According to r2SCAN meta-GGA, YAuSn in #186 has a T$_{c}$ (μ* = 0.10) of 0.00 K and a T$_{c}$ (μ* = 0.16) of 0.00 K.
At the PBEsol + spin-orbit coupling level, Y2CuAuAl6 in P4mm shows a T$_{c}$ (μ* = 0.10) of 0.00 K and a T$_{c}$ (μ* = 0.16) of 0.00 K.
According to r2SCAN meta-GGA, YNi$_{12}$B$_{6}$ in #166 has a T$_{c}$ (μ* = 0.10) of 0.00 K and a T$_{c}$ (μ* = 0.16) of 0.00 K.
According to r2SCAN meta-GGA, Y$_{4}$Ru$_{3}$Zn in #123 has a T$_{c}$ (μ* = 0.10) of 0.00 K and a T$_{c}$ (μ* = 0.16) of 0.00 K.
According to r2SCAN meta-GGA, ScCuGa$_{2}$ in #63 has a T$_{c}$ (μ* = 0.10) of 0.16 K and a T$_{c}$ (μ* = 0.16) of 0.00 K.
At the r2SCAN meta-GGA level, Heusler Ni$_{2}$ZrIn in #225 shows a T$_{c}$ (μ* = 0.10) of 3.8 K and a T$_{c}$ (μ* = 0.16) of 1.8 K.
According to PBEsol + spin-orbit coupling, CaBi$_{2}$ in #63 has a T$_{c}$ (μ* = 0.10) of 1.2 K and a T$_{c}$ (μ* = 0.16) of 0.44 K.
At the r2SCAN meta-GGA level, CaNi$_{2}$P$_{2}$ in #139 shows a T$_{c}$ (μ* = 0.10) of 0.00 K and a T$_{c}$ (μ* = 0.16) of 0.00 K.
According to r2SCAN meta-GGA, Ca$_{2}$Pd$_{2}$Ge in #43 has a T$_{c}$ (μ* = 0.10) of 0.00 K and a T$_{c}$ (μ* = 0.16) of 0.00 K.
According to r2SCAN meta-GGA, CaPdIn in #62 has a T$_{c}$ (μ* = 0.10) of 0.00 K and a T$_{c}$ (μ* = 0.16) of 0.00 K.
According to r2SCAN meta-GGA, La$_{6}$Mg$_{23}$As in #225 has a T$_{c}$ (μ* = 0.10) of 0.81 K and a T$_{c}$ (μ* = 0.16) of 0.16 K.
At the DFT (PBEsol) level, Ca$_{4}$Pd$_{5}$P$_{5}$ in #63 shows a T$_{c}$ (μ* = 0.10) of 0.60 K and a T$_{c}$ (μ* = 0.16) of 0.00 K.
According to PBEsol + spin-orbit coupling, YZnSn2 in P4/nmm has a T$_{c}$ (μ* = 0.10) of 1.8 K and a T$_{c}$ (μ* = 0.16) of 0.84 K.
At the PBEsol + spin-orbit coupling level, Sc$_{3}$Sb$_{2}$Te in #71 shows a T$_{c}$ (μ* = 0.10) of 0.00 K and a T$_{c}$ (μ* = 0.16) of 0.00 K.
At the r2SCAN meta-GGA level, BaIr$_{2}$GaAs in #107 shows a T$_{c}$ (μ* = 0.10) of 0.00 K and a T$_{c}$ (μ* = 0.16) of 0.00 K.
At the PBEsol + spin-orbit coupling level, Pt$_{2}$RhSn in #123 shows a T$_{c}$ (μ* = 0.10) of 0.40 K and a T$_{c}$ (μ* = 0.16) of 0.00 K.